Pd2Pt3Co5 [P4/mmm, tetragonal], Au on the Co site (Au_Co) (next to 4 Co, 4 Pd and 4 Pt), 10% Au
functional: r²SCAN+rVV10
net spin moment of the cell: 22.18 μB

BiAu3Ca2 [P6/mmm, hexagonal], Zr on the Ca site (Zr_Ca) (next to 12 Au and 2 Ca), 1 in 12
functional: TM
remark: doubtful: it includes the strain energy of another functional's geometry
substitution energy: 0.43 eV

Al4RhNiIr [Amm2, orthorhombic]
functional: vdW-DF3-opt2
density of states within about 0.4 eV of the Fermi level: 0.394 states/eV per atom

Fr2GeP2 [Ibam, orthorhombic]
functional: PBEsol
theoretical widest gap near the Fermi level: 0.938 eV
theoretical gap between filled and empty levels: 0.938 eV

Ge4Se7O [P1]
functional: PBEsol
hole mass (harmonic mean over directions): 0.525 m_e
energy of mixing from GeO2 and GeSe2 in the P41212 structure: 37.34 meV/atom

alpha-Ta5Si3 [I4/mcm, tetragonal], Pb on the Si site (Pb_Si) (9-fold site), 16.7% Pb
functional: r²SCAN+rVV10+SOC
density of states within about 0.4 eV of the Fermi level: 0.359 states/eV per atom

Pd3MgP [P-1, triclinic]
functional: r2SCAN
lattice constant a: 3.943 Å
lattice constant b: 5.833 Å
lattice constant c: 6.913 Å

CuSrP [P-6m2, hexagonal]
functional: r²SCAN+SOC
density of states within about 0.2 eV of the Fermi level: 0.193 states/eV per atom
mean Fermi velocity: 3.267 10⁵ m/s

BaLi2As2 [I4/mmm, tetragonal], neutral antisite Li on the As sublattice (Li_As), 45-atom cell, from the pure elements
functional: MACE-MPA-0 (machine-learned potential)
formation energy: 1.55 eV

Tl3TaS4 [I-43m], Nb substituting for Ta, 1 in 4
functional: r2SCAN
lattice constant a: 7.740 Å
mean distance from the doped site to its 4 nearest neighbours: 2.283 Å
change in volume per atom: -0.223 %

Sc4TeS3Se [P-1, triclinic]
functional: MACE-MPA-0 (machine-learned potential)
formation energy: -1.73 eV/atom

Al7Cu2Ca3 [C2/m, monoclinic]
functional: r2SCAN
lattice constant a: 9.625 Å
lattice constant b: 5.553 Å
lattice constant c: 9.133 Å
density: 3.169 g/cm³
mean distance to the nearest neighbour: 2.724 Å
β of the conventional cell: 110.5 °

BiSr3O6 [R-3, rhombohedral]
functional: r2SCAN
density of states within about 0.4 eV of the Fermi level: 0.965 states/eV per atom

rocksalt PbSe, Y on the Pb site (Y_Pb), 1 in 16
functional: HSE06
theoretical widest gap near the Fermi level: 0.889 eV
theoretical gap between filled and empty levels: 0.000 eV
experimental value: undoped PbSe (rocksalt, Fm-3m): band gap 0.26 eV (direct)

VPt5Ni6 [Immm], (001) surface, 11.3 Å film
functional: HSE06
work function: 5.10 eV

ilmenite TiNiO3, P on the O site (P_O), 1 in 24
functional: r2SCAN
remark: not the ground state
substitution energy: 6.43 eV

Sb4Se3 [C2/m], P substituting for Se (site 3 of 3), 1 in 18
functional: TM
density of states within about 0.4 eV of the Fermi level: 0.148 states/eV per atom

Al8Rh [I4/mmm, tetragonal], (100) face, 16.8 Å film
functional: SCAN+rVV10
theoretical band gap: 0.00 eV

WFe5Si4 [P4/mmm, tetragonal]
functional: PBEsol
lowest optical phonon at the zone centre (negative if imaginary): 80.22 cm⁻¹

In2Al3P3Sb2 [R3m]
functional: r2SCAN
lattice constant a: 4.175 Å
lattice constant c: 51.64 Å

Ga3NAsSb [Cm, monoclinic], (010) face, 3.8 Å film
functional: MGGAC
electron affinity: 3.58 eV

L12 Ni3Mn, Ga on the Ni site (Ga_Ni), 1 in 24
functional: TM
remark: doubtful: it includes the strain energy of another functional's geometry
substitution energy: -0.91 eV

CdK2GeSe4 [I-42m, tetragonal], (001) face, 10.2 Å film
functional: PBEsol
remark: doubtful: the gap is so narrow that the bands may be crossed or inverted
theoretical smallest direct gap: 0.066 eV

W3VCN3 [P3m1, trigonal], neutral N self-interstitial (N_i), 32-atom cell, from the pure elements
functional: SevenNet-0 (machine-learned potential)
formation energy: 3.34 eV